* InP [F-43m], Sb_P substitutional defect at a 30° Shockley partial with P core, Burgers vector 1/6⟨112⟩, line along ⟨110⟩, glide plane (111), core structure: glide set, with its core atoms paired along the line, one defect per 16.7 Å of line: r²SCAN (remark: this method missed its lab check in Si) defect–dislocation interaction energy at defect charge q = 0, with attraction counted as positive 0.27 eV
* amorphous In-Ga oxide (In:Ga = 2:1), In atom (bonded to 6 O; 3.92 Å from the defect) at an O vacancy (charge 0; the missing O was bonded to 2 In and 1 Ga; nearest metals Ga at 1.6 Å, In at 1.9 Å, In at 2.6 Å, Ga at 3.1 Å and In at 3.6 Å): r²SCAN (remark: such values missed their lab check, which had only other elements; a learned potential made the glass) ¹¹⁵In quadrupolar coupling constant C_Q -204 MHz, η (EFG) 0.39
* Ru(0001) with one hcp-bound O atom per four top-layer Ru atoms (2×2 periodicity), surface Ru atom (bonded to 9 Ru, and to Cl of the adsorbate; 1.2 Å below the adsorbate-free surface's top heavy atom; one of 3 alike) beside reacted SiMeCl3 (split into CH3ClSi (on O and Ru) and 2 × Cl (on Ru)), surface coverage 0.99 nm⁻²: r²SCAN ΔSCF on r²SCAN+rVV10 geometries (remark: its lab check passed, but had no case like this; other products may be lower) BE(Ru 3d5/2) relative to the Fermi edge with single-line experimental calibration 279.68 eV, Ru 3d5/2 core-level shift with respect to the substrate line -0.31 eV, Ru 3d5/2 XPS shift due to initial-state effects, measured from the substrate's own peak -0.23 eV, Ru 3d5/2 XPS shift due to final-state effects, measured from the substrate's own peak -0.08 eV
* HfZrO4 [Pc], C on O's site next to Ga on Hf's site, polar orthorhombic phase, Hf and Zr in alternate (001) planes, charge 0, spin 1/2, on the O site with 2 Hf and 1 Zr at a mean 2.11 Å, about C1 symmetry, nucleus: Ga with 3 O at 1.83 to 1.97 Å and 1 C at 1.90 Å, part of the defect, 1.9 Å from the atom with the most spin: HSE06 (remark: this charge is never the stable one) ⁶⁹Ga quadrupole coupling constant -75.2 MHz, quadrupole asymmetry parameter 0.42, N↑ − N↓ in the atom's Voronoi cell 0.010 electrons, local s-channel spin population (PAW-sphere projection) -0.011 electrons, p-projected spin magnetization within the atom's PAW sphere 0.002 electrons, integrated d spin density inside the atomic PAW sphere 0.011 electrons
* baddeleyite (ZrO2), N at the O position complexed with Ta at the Zr position, charge +1, spin 1/2, on the O site with 3 Zr at a mean 2.09 Å, about C1 symmetry, nucleus: N with 1 Ta at 2.03 Å and 2 Zr at 2.18 to 2.25 Å, part of the defect and with the most spin: HSE06 (remark: this charge is never the stable one) ¹⁴N Fermi contact hyperfine constant 18.7 MHz, ¹⁴N dipolar HFCC A_dip (A∥ = A_iso + 2A_dip) 36.3 MHz, e²Qq/h (¹⁴N) 6.16 MHz, quadrupole asymmetry parameter 0.14, N↑ − N↓ in the atom's Voronoi cell 0.841 electrons, local s-channel spin population (PAW-sphere projection) 0.017 electrons
* Cl substituting for Cu at the Σ5 (310)[001] symmetric tilt grain boundary in θ-CuAl2, GB solute coverage = 2.2 atoms nm⁻²: PBEsol + Landauer transport (remark: the same calculation in r2SCAN missed its lab check on pure metals' clean boundaries; may include another fault beside the boundary; the solute changed the boundary's structure; may not be converged) change in specific resistance relative to the clean grain boundary 0.684 fΩ m², specific resistance 1.13 fΩ m², mean reflection coefficient for electrons 51.9 %, Landauer conductance per unit area 0.4593 ×10¹⁵ S/m²
* BAs (F-43m) with a substitutional cadmium concentration of 1.1×10²¹ cm⁻³ (3.12% of the boron sublattice), periodically repeated neutral dopants, lattice constants fixed at the undoped r2SCAN values, no SOC: r²SCAN (remark: the same calculation in HSE06 missed its lab check) rigid-band optical mass of the undoped host at the same hole density 0.347 m_e, unscreened plasma energy of the undoped host in the rigid-band approximation at the same hole concentration 2.13 eV
* gaseous Ti(OtBu)3, name: tris(tert-butoxo)titanium: binary-encounter-Bethe (BEB) theory on G0W0 levels//ωB97X-D3(BJ) (remark: not checked against measurements) total ionization cross section at an incident electron energy of 8 eV 0.0877 Å², total ionization cross section at an incident electron energy of 10 eV 0.297 Å², total ionization cross section at an incident electron energy of 12 eV 1.46 Å², total ionization cross section at an incident electron energy of 15 eV 5.56 Å², total ionization cross section at an incident electron energy of 20 eV 15.5 Å², total ionization cross section at an incident electron energy of 30 eV 29.9 Å²
* a-In–Ga–Zn–O with cation ratio In:Ga:Zn = 2:3:1, Ga atom (bonded to 4 O; to 5 O without the defect; 3.05 Å from the defect) at an O vacancy holding one H (charge -1; as H on metal; the missing O was bonded to 1 In and 2 Ga; nearest metals Ga at 1.7 Å, In at 1.8 Å, Ga at 2.1 Å, Ga at 3.0 Å and Ga at 3.5 Å): HSE06 on r²SCAN geometries (remark: such values missed their lab check; a learned potential made the glass; the structure isn't a minimum in HSE06; metals trap two of the electrons, and in HSE06 such forms are almost never as stable as charge +1; includes a lasting rearrangement of the glass) ⁷¹Ga quadrupole coupling C_Q (eQV_zz/h) 12.6 MHz
* adsorbed SiH3SiHSiH3 on tetragonal WSi2(112) (Si termination, 12.9 O/nm² preadsorbed), in-plane cell area 1.24 nm²: r²SCAN+rVV10//rev-vdW-DF2 (remark: the same calculation in rev-vdW-DF2 missed its lab check on clean surfaces; the surface itself rearranges; may include a further rebuilding of the surface) ΔE_form (ref. SiH4(g) and H2(g)) -0.39 eV, coverage-induced change in adsorption energy from the clean surface (positive if weaker) 0.76 eV
* α-Al2O3 [R-3c], F at the O position complexed with Zr at the Al position, charge -1, spin 1/2, about C1 symmetry, nucleus: Al with 5 O at 1.89 to 2.05 Å, 3.06 Å from the atom with the most spin: DD-PBE0 on HSE06 geometries (remark: the isotropic part lacks core polarization) ²⁷Al Fermi contact coupling A_iso -39.5 MHz, ²⁷Al anisotropic hyperfine constant b (A∥ = a + 2b) 2.77 MHz
* amorphous TiSi2O6, reaction Ti-O + NH3 → Ti-NH2 + H-O of one molecule with one Ti-O bond, at one 1.82 Å bond picked for a low transition state, with the attacked Ti bonded to 4 O, and the leaving O to 2 Ti at an angle of 131° to the bond, with the molecule beside it, before it reacts: r²SCAN+rVV10 (remark: a learned potential made the glass) Bader charge on the attacked Ti atom 2.32 e, QTAIM charge of the leaving O atom -1.11 e, net Bader charge on the reacting molecule's N -1.28 e, Bader charge on the transferred H atom 0.47 e